Calculated properties

[ωB97M-V/C-PCM//B3LYP-D4] the aqueous reaction HCl + Sn(OH)3(OSnF(OH)2) → SnFCl(OH)2 + Sn(OH)4, undissociated molecules at 1 mol/L in pure water, no explicit solvent (remark: checked against only a few measurements): Gibbs free energy of reaction at 25 °C = -54.0 kJ mol⁻¹
[ωB97M-V/C-PCM//B3LYP-D4] aqueous reaction with reactants Si(CH3)2(NH2)(NHSiH3) and H2O2 and products Si(CH3)2(NH2)(OOH) and SiH3(NH2), non-ionized species at 1 mol·L⁻¹ in pure water, solvent not modeled explicitly (remark: checked against only a few measurements): Gibbs free energy of reaction at 25 °C = -33.0 kJ mol⁻¹
[ωB97M-V/SMD//B3LYP-D4] aqueous reaction with reactants HOCl and SiH(OH)(GeH3)2 and products HCl and SiH(OH)(GeH3)(OGeH3), non-ionized species at 1 mol·L⁻¹ in pure water, solvent not modeled explicitly (remark: checked against only a few measurements): Gibbs free energy of reaction at 25 °C = -370.8 kJ mol⁻¹, electronic energy change of the reaction = -375.0 kJ mol⁻¹
[ωB97M-V/C-PCM//B3LYP-D4] aqueous reaction with reactants HOCl and Ge(OH)3(GeH3) and products HCl and Ge(OH)3(OGeH3), non-ionized species at 1 mol·L⁻¹ in pure water, solvent not modeled explicitly (remark: checked against only a few measurements): Gibbs free energy of reaction at 25 °C = -285.6 kJ mol⁻¹
[r²SCAN-D4/SMD//B3LYP-D4] the aqueous reaction H15FSi10 (SMILES F[SiH]1[SiH]2[SiH2][SiH]3[SiH2][SiH]([SiH2]2)[SiH2][SiH]1[SiH2]3) + NH2OH → H18FNOSi10 (SMILES NO[SiH](F)[SiH]1[SiH2][SiH]2[SiH2][SiH2][SiH2][SiH]([SiH2]2)[SiH2]1), undissociated molecules at 1 mol/L in pure water, no explicit solvent (remark: checked against only a few measurements): Gibbs free energy of reaction at 25 °C = -48.2 kJ mol⁻¹
[r²SCAN-D4/SMD//B3LYP-D4] the aqueous reaction S(O)2(OH)(OOH) + Ge(OH)(SiH3)3 → H2SO4 + Ge(OH)(SiH3)2(OSiH3), undissociated molecules at 1 mol/L in pure water, no explicit solvent (remark: checked against only a few measurements): Gibbs free energy of reaction at 25 °C = -445.2 kJ mol⁻¹
[DLPNO-CCSD(T)/CBS//B3LYP-D4 plus ωB97M-V/SMD solvation] aqueous reaction with reactants HCl and Zn(OH)(TeH)(H2O)2 and products ZnCl(OH)(H2O)2 and TeH2, non-ionized species at 1 mol·L⁻¹ in pure water, solvent not modeled explicitly (remark: checked against only a few measurements): Gibbs free energy of reaction at 25 °C = -33.4 kJ mol⁻¹
[DLPNO-CCSD(T)/CBS//B3LYP-D4 plus ωB97M-V/SMD solvation] aqueous reaction with reactants HOCl and SiH(SiH3)2(OSiH3) and products HCl and Si(OH)(SiH3)2(OSiH3), non-ionized species at 1 mol·L⁻¹ in pure water, solvent not modeled explicitly (remark: checked against only a few measurements): Gibbs free energy of reaction at 25 °C = -351.2 kJ mol⁻¹
[PBE0-D3(BJ)/SMD//B3LYP-D4] aqueous reaction with reactants Si(OH)3(SiH2CH3) and HF and products SiH3(CH3) and SiF(OH)3, non-ionized species at 1 mol·L⁻¹ in pure water, solvent not modeled explicitly (remark: checked against only a few measurements; the continuum hydrates HF too weakly): Gibbs free energy of reaction at 25 °C = -146.3 kJ mol⁻¹
[DLPNO-CCSD(T)/CBS//B3LYP-D4 plus ωB97M-V/SMD solvation] aqueous reaction with reactants CH3C(O)OOH and Si(NH2)3(SiH3) and products CH3COOH and Si(NH2)3(OSiH3), non-ionized species at 1 mol·L⁻¹ in pure water, solvent not modeled explicitly (remark: checked against only a few measurements): Gibbs free energy of reaction at 25 °C = -556.8 kJ mol⁻¹
[DLPNO-CCSD(T)/CBS//B3LYP-D4 plus ωB97M-V/SMD solvation] the aqueous reaction NH2OH + SiH2(OH)(PH2) → SiH2(OH)(ONH2) + PH3, undissociated molecules at 1 mol/L in pure water, no explicit solvent (remark: checked against only a few measurements): Gibbs free energy of reaction at 25 °C = -75.3 kJ mol⁻¹
[LC-ωPBE-D3(BJ)/SMD//B3LYP-D4] aqueous reaction with reactants Si(CH3)2(CH2Cl)(OSiH3) and H2O and products Si(OH)(CH3)2(CH2Cl) and SiH3(OH), non-ionized species at 1 mol·L⁻¹ in pure water, solvent not modeled explicitly (remark: checked against only a few measurements): Gibbs free energy of reaction at 25 °C = 10.4 kJ mol⁻¹
[ωB97M-V/SMD//B3LYP-D4] the aqueous reaction CH3C(O)OOH + Si(OH)3(SiH2CH3) → CH3COOH + Si(OH)3(OSiH2CH3), undissociated molecules at 1 mol/L in pure water, no explicit solvent (remark: checked against only a few measurements): Gibbs free energy of reaction at 25 °C = -563.1 kJ mol⁻¹, electronic energy change of the reaction = -571.7 kJ mol⁻¹
[r²SCAN-D4/SMD//B3LYP-D4] the aqueous reaction H2O + HfF3(NH2) → NH3 + HfF3(OH), undissociated molecules at 1 mol/L in pure water, no explicit solvent (remark: checked against only a few measurements): Gibbs free energy of reaction at 25 °C = -73.9 kJ mol⁻¹
[ωB97M-V/SMD//B3LYP-D4] aqueous reaction H3PO4 + Sc(OH)2(NHScF(OH)(H2O))(H2O) → ScF(OH)(OP(O)(OH)2)(H2O) + Sc(OH)2(NH2)(H2O), non-ionized species at 1 mol·L⁻¹ in pure water, solvent not modeled explicitly (remark: checked against only a few measurements): Gibbs free energy of reaction at 25 °C = -99.8 kJ mol⁻¹, electronic energy change of the reaction = -99.7 kJ mol⁻¹
[PBE0-D3(BJ)/SMD//B3LYP-D4] reaction of [SiF3(BH3)]⁻ with H2O in water to give [BH4]⁻ and SiF3(OH), non-ionized species at 1 mol·L⁻¹ in pure water, solvent not modeled explicitly (remark: checked against only a few measurements): Gibbs free energy of reaction at 25 °C = -39.8 kJ mol⁻¹
[ωB97M-V/C-PCM//B3LYP-D4] aqueous reaction with reactants HF and SiF3(SiH2OH) and products SiF4 and SiH3(OH), non-ionized species at 1 mol·L⁻¹ in pure water, solvent not modeled explicitly (remark: checked against only a few measurements): Gibbs free energy of reaction at 25 °C = -143.5 kJ mol⁻¹
[ωB97M-V/C-PCM//B3LYP-D4] aqueous-phase reaction between SiF3(NHCH3) and H3PO4 giving SiF3(OP(O)(OH)2) and CH3(NH2), non-ionized species at 1 mol·L⁻¹ in pure water, solvent not modeled explicitly (remark: checked against only a few measurements): Gibbs free energy of reaction at 25 °C = -13.7 kJ mol⁻¹
[ωB97M-V/SMD//B3LYP-D4] aqueous reaction with reactants H2O and Si(SiH3)3(NHSiH3) and products SiH3(NH2) and Si(OH)(SiH3)3, non-ionized species at 1 mol·L⁻¹ in pure water, solvent not modeled explicitly (remark: checked against only a few measurements): Gibbs free energy of reaction at 25 °C = -26.6 kJ mol⁻¹, electronic energy change of the reaction = -10.0 kJ mol⁻¹
[LC-ωPBE-D3(BJ)/SMD//B3LYP-D4] aqueous reaction with reactants H2O2 and Cd(OH)(SeH)(H2O)2 and products H2O and Cd(OH)(OSeH)(H2O)2, non-ionized species at 1 mol·L⁻¹ in pure water, solvent not modeled explicitly (remark: checked against only a few measurements): Gibbs free energy of reaction at 25 °C = -124.3 kJ mol⁻¹
[DLPNO-CCSD(T)/CBS//B3LYP-D4 plus ωB97M-V/SMD solvation] the aqueous reaction H2O2 + Ga(OH)2(NHGaF(OH)(H2O))(H2O) → GaF(OH)(OOH)(H2O) + Ga(OH)2(NH2)(H2O), undissociated molecules at 1 mol/L in pure water, no explicit solvent (remark: checked against only a few measurements): Gibbs free energy of reaction at 25 °C = 6.3 kJ mol⁻¹
[ωB97M-V/C-PCM//B3LYP-D4] aqueous reaction with reactants H2O2 and Si(OSiH3)3(NHSiH3) and products SiH3(NH2) and Si(OOH)(OSiH3)3, non-ionized species at 1 mol·L⁻¹ in pure water, solvent not modeled explicitly (remark: checked against only a few measurements): Gibbs free energy of reaction at 25 °C = -15.0 kJ mol⁻¹
[DLPNO-CCSD(T)/CBS//B3LYP-D4 plus ωB97M-V/SMD solvation] H2O(aq) + Ga(OH)2(NHGaF2(H2O))(H2O)(aq) → Ga(OH)2(NH2)(H2O)(aq) + GaF2(OH)(H2O)(aq), non-ionized species at 1 mol·L⁻¹ in pure water, solvent not modeled explicitly (remark: checked against only a few measurements): Gibbs free energy of reaction at 25 °C = -5.3 kJ mol⁻¹
[ωB97M-V/SMD//B3LYP-D4] aqueous reaction with reactants HOCl and SiH(OH)2(GeH3) and products HCl and SiH(OH)2(OGeH3), non-ionized species at 1 mol·L⁻¹ in pure water, solvent not modeled explicitly (remark: checked against only a few measurements): Gibbs free energy of reaction at 25 °C = -390.0 kJ mol⁻¹, electronic energy change of the reaction = -393.7 kJ mol⁻¹